DFT results

- Bi2 F5 O3 Rb1 Se1 (No. 14): DFT-r2SCAN E_f -2.10 eV atom⁻¹
- La1 Pt1 Sn3 (No. 11): DFT-r2SCAN E_f -0.70 eV atom⁻¹
- Ga1 Mg2 (No. 189): DFT-r2SCAN E_f -0.15 eV atom⁻¹ [experimental value: Ga1 Mg2 (P-62c): formation enthalpy -35.1 kJ/mol (referred to solid Mg and solid Ga)]
- Ag1 La2 P4 Pd3 (No. 115): DFT-r2SCAN E_f -0.97 eV atom⁻¹
- K3 O6 Sb2 Y1 (No. 164): DFT-r2SCAN E_f -2.18 eV atom⁻¹
- As1 Au1 Ba1 Sr1 (No. 216): r²SCAN+rVV10 E_f -1.10 eV atom⁻¹
- RbZnMnCl5 (C2/c): r²SCAN+U+rVV10 E_f -1.70 eV atom⁻¹
- Ni1 Pu2 S5 Zr1 (No. 36): DFT-r2SCAN E_f -1.82 eV atom⁻¹
- TiPS (Immm): DFT-r2SCAN E_f -1.19 eV atom⁻¹
- Ag1 Ca1 P1 (No. 62): DFT-r2SCAN E_f -0.86 eV atom⁻¹
- NpPuO5 (C2/c): DFT-r2SCAN E_f -3.17 eV atom⁻¹
- Ti3Pd2In3 (Immm): DFT-r2SCAN E_f -0.43 eV atom⁻¹